Computed values

Nb3WC4 (Pm-3m), neutral C vacancy (next to 6 Nb), 32-atom cell, from the pure elements
functional: SevenNet-l3i5 (machine-learned potential)
formation energy E_f: -0.2 eV